Computed values

Formula  System  Theory  Remark  Isotropic hf interaction constant a of ⁶⁹Ga [MHz]  Dipolar hyperfine coupling T(⁶⁹Ga) (A∥ = A_iso + 2T) [MHz]
wurtzite gallium nitride  Sn replacing Ga paired with Li replacing Ga, charge 0, spin 1/2, about C1 symmetry, nucleus: Ga with 4 N at 1.93 to 1.95 Å, 1.94 Å from the atom with the most spin  DFT-HSE06  the isotropic part lacks core polarization  -102  -0.78
monoclinic gallium(III) oxide  Nb replacing Ga, charge +1, spin 1/2, on the Ga site with 6 O at a mean 2.00 Å, about Cs symmetry, nucleus: Ga with 4 O at 1.82 to 1.90 Å, 3.38 Å from the atom with the most spin  DFT-HSE06  the isotropic part lacks core polarization  5.80  0.53
zincblende gallium arsenide  O replacing As paired with As on the Ga site, charge 0, spin 1/2, about C3v symmetry, nucleus: Ga with 4 As at 2.45 to 2.46 Å, 11.96 Å from the atom with the most spin, mean of 3 alike  DD-PBE0 on HSE06 geometries  this charge is never the stable one; the cell is far too small for this state; rough, as it's sensitive to the k-mesh; the isotropic part lacks core polarization  60.3  0.52